First-principles data

1. MoSn2 (P6222), r2SCAN structure: r2SCAN + Boltzmann transport with a constant mean free path (remark: this method missed its lab check; so anisotropic that a polycrystal's value can lie far from the mean) 295 K ordinary Hall coeff. (low field, B along a, − for electrons, + for holes) 12.7 ×10⁻¹⁰ m³/C, ordinary Hall resistivity per unit field ρH/B at 295 K for weak B along c (negative for electron-like conduction) -9.96 ×10⁻¹⁰ m³/C, ordinary RH at 295 K (low-field limit, directional average, negative if electron-like) 5.12 ×10⁻¹⁰ m³/C